Within rVV10, rhombohedral FeCuO2 (remark: the same as without the splitting, since it is a metal in rVV10) is found to have a NAC-corrected ω_max at Γ of 648 cm^-1.
rock-salt LiBr [Fm-3m] was studied in r2SCAN+rVV10, where its NAC-corrected ω_max at Γ equals 344 cm^-1 and its zone-centre longitudinal optic mode frequency equals 344 cm^-1. Experimentally, it has a zone-centre LO phonon of 325 cm⁻¹ (NaCl type, infrared reflectivity oscillator fit).
AlTa2C MAX phase [P63/mmc, no. 194] was studied in r2SCAN+rVV10 (remark: the same as without the splitting, since it is a metal in r²SCAN+rVV10), where its NAC-corrected ω_max at Γ equals 673 cm^-1.
barium vanadium oxide (Ba3V2O8) [R-3m, no. 166] was studied in r2SCAN0, where its NAC-corrected ω_max at Γ equals 978 cm^-1.
Within RPBE, rock salt SrSe is found to have a NAC-corrected ω_max at Γ of 188 cm^-1 and a zone-centre longitudinal optic mode frequency of 188 cm^-1. Experimentally, it has a zone-centre LO phonon of 201 cm⁻¹.
CsCl-type CsI [Pm-3m, no. 221] was studied in PBE0, where its NAC-corrected ω_max at Γ equals 81.7 cm^-1 and its zone-centre longitudinal optic mode frequency equals 81.7 cm^-1. As measured, it has a zone-centre LO phonon of 85 cm⁻¹ (CsCl type, infrared reflectivity oscillator fit).
rutile RuO2 was studied in RPBE (remark: the same as without the splitting, since it is a metal in RPBE), where its NAC-corrected ω_max at Γ equals 654 cm^-1.
rock-salt MnO [Fm-3m] was studied in hybrid DFT (HSE06), where its NAC-corrected ω_max at Γ equals 542 cm^-1 and its zone-centre longitudinal optic mode frequency equals 542 cm^-1. Measurements on it find a zone-centre LO phonon of 550 cm⁻¹ (rocksalt, 298 K, IR reflectance).
Within DFT (PBE), rock salt NaI is found to have a NAC-corrected ω_max at Γ of 163 cm^-1 and a zone-centre longitudinal optic mode frequency of 163 cm^-1. Experiment gives NaI (Fm-3m) a zone-centre LO phonon of 176 cm⁻¹ (NaCl type).
Within optB88-vdW, AgAuTe4 [P2/c] (remark: the same as without the splitting, since it is a metal in optB88-vdW) is found to have a NAC-corrected ω_max at Γ of 159 cm^-1.
Within DFT-LDA, orthorhombic Sb2Se3 [Pnma] is found to have a NAC-corrected ω_max at Γ of 214 cm^-1.
Within r2SCAN+U, harmonic, olivine NiLiPO4 (remark: with Born charges and ε∞ in PBEsol+U) is found to have a NAC-corrected ω_max at Γ of 1172 cm^-1.
Within DFT-LDA, 1T-TiSe2 [P-3m1, no. 164] (remark: the same as without the splitting, since it is a metal in LDA) is found to have a NAC-corrected ω_max at Γ of 316 cm^-1.
Within BLYP, ilmenite-type TiNiO3 is found to have a NAC-corrected ω_max at Γ of 674 cm^-1.
Within r2SCAN+rVV10, ZrSiS [P4/nmm, no. 129] (remark: the same as without the splitting, since it is a metal in r²SCAN+rVV10) is found to have a NAC-corrected ω_max at Γ of 348 cm^-1.
EuKGeS4 [P21, no. 4] was studied in BEEF-vdW (remark: the same as without the splitting, since it is a metal in BEEF-vdW), where its NAC-corrected ω_max at Γ equals 383 cm^-1.
Within r2SCAN+D4, calcite-type FeBO3 (remark: with HSE06's ε∞) is found to have a NAC-corrected ω_max at Γ of 1393 cm^-1.
Within DFT-LDA, zinc blende GaN is found to have a NAC-corrected ω_max at Γ of 732 cm^-1 and a zone-centre longitudinal optic mode frequency of 732 cm^-1. Experimentally, GaN (F-43m) has a zone-centre LO phonon of 741 cm⁻¹ (zincblende, 300 K, Raman scattering).
Be [P63/mmc, no. 194] was studied in optB86b-vdW (remark: the same as without the splitting, since it has no polar mode), where its NAC-corrected ω_max at Γ equals 694 cm^-1.
pyrochlore Zr2Nd2O7 was studied in hybrid DFT (HSE06), where its NAC-corrected ω_max at Γ equals 762 cm^-1.
Within r2SCAN+D4, calcium aluminum oxide (Ca12Al14O33) [I-4, no. 82] is found to have a NAC-corrected ω_max at Γ of 941 cm^-1.
Within PBEsol+U, on the crystal relaxed again in that, spinel Cr2CdO4 is found to have a NAC-corrected ω_max at Γ of 672 cm^-1.
Within r2SCAN+D3, ZnTe [F-43m] is found to have a NAC-corrected ω_max at Γ of 208 cm^-1 and a zone-centre longitudinal optic mode frequency of 208 cm^-1. In the lab, it shows a zone-centre LO phonon of 207 cm⁻¹ (cubic, 298 K, Raman scattering).
Within DFT (PBE), ZrS3 [P21/m] is found to have a NAC-corrected ω_max at Γ of 520 cm^-1.